Calculated properties

Within r2SCAN+rVV10 with HSE06 band edges, Cmcm BaCu4S3(011) on R-3m RbLuS2(10-14) is found to have a VBO (film − the substrate) of 0.76 eV and a CBO (film − the substrate) of -1.61 eV.
Within r2SCAN+rVV10, zinc silicon arsenide (110) deposited on zinc tin phosphide (110) (remark: not checked against measurements) is found to have a VBO (film − the substrate) of 0.15 eV and a CBO (film − the substrate) of 0.19 eV.
titanium trisulfide (001) deposited on calcium peroxide (001) was studied in r2SCAN+rVV10 with HSE06 band edges, where its VBO (film − the substrate) equals 0.85 eV and its CBO (film − the substrate) equals -3.18 eV.
Within r2SCAN+rVV10 with HSE06 band edges, molybdenum diselenide (0001) deposited on rhombohedral gallium oxide (0001) is found to have a VBO (film − the substrate) of 1.84 eV and a CBO (film − the substrate) of -1.39 eV.
Within r2SCAN+rVV10 with HSE06 band edges, 6H silicon carbide (101̄0) deposited on lead zirconate (011) is found to have a VBO (film − the substrate) of 1.64 eV and a CBO (film − the substrate) of 1.02 eV.
Within r2SCAN+rVV10 with dielectric-dependent hybrid r2SCAN band edges, I-42d CuInSe2(110) on P-4m2 InGaAs2(100) [zincblende (110)] (remark: not checked against measurements) is found to have a VBO (film − the substrate) of -0.24 eV and a CBO (film − the substrate) of -0.06 eV.
t-HfO₂(101) deposited on tungsten disulfide (0001) was studied in r2SCAN+rVV10 with HSE06 band edges, where its VBO (film − the substrate) equals -2.63 eV and its CBO (film − the substrate) equals 2.17 eV.
zinc germanium arsenide (100) deposited on zinc selenide (100), coincidence cell 2 was studied in HSE06 (remark: not checked against measurements), where its VBO (film − the substrate) equals 1.36 eV and its CBO (film − the substrate) equals 0.06 eV.
Within r2SCAN+rVV10 with HSE06 band edges, cadmium silicon arsenide (110) deposited on AlGaAs₂(100) [zincblende (110)] (remark: not checked against measurements) is found to have a VBO (film − the substrate) of 0.07 eV and a CBO (film − the substrate) of -0.23 eV.
Within r2SCAN+rVV10 with HSE06 band edges, germanium monosulfide (100) deposited on GST124(0001) is found to have a VBO (film − the substrate) of -0.45 eV.
copper indium diselenide (110) deposited on copper indium sulfide (110) was studied in r2SCAN+rVV10 with HSE06 band edges, where its VBO (film − the substrate) equals 0.30 eV. When the interface of CuInS2 with CuInSe2 (chalcopyrite) is measured, the valence band offset is 0.87 eV (in size, XPS).
Within r2SCAN+rVV10 with HSE06 band edges, zinc silicon arsenide (110) deposited on zinc germanium arsenide (110) (remark: not checked against measurements) is found to have a VBO (film − the substrate) of -0.26 eV and a CBO (film − the substrate) of 0.41 eV.
Within HSE06, copper gallium diselenide (110) deposited on beryllium telluride (110) is found to have a VBO (film − the substrate) of -0.24 eV.
Within r2SCAN+rVV10 with HSE06 band edges, Fm-3m BaTe(100) on C2/m MgV2O6(10-1) is found to have a VBO (film − the substrate) of 3.38 eV and a CBO (film − the substrate) of 1.45 eV.
cadmium telluride (110) deposited on platinum diphosphide (110) was studied in r2SCAN+rVV10 with HSE06 band edges, where its VBO (film − the substrate) equals -0.19 eV and its CBO (film − the substrate) equals -0.65 eV.
zirconium silicate (100) deposited on tetragonal lead titanate (100) was studied in r2SCAN+rVV10 with HSE06 band edges, where its VBO (film − the substrate) equals -1.24 eV and its CBO (film − the substrate) equals 2.39 eV.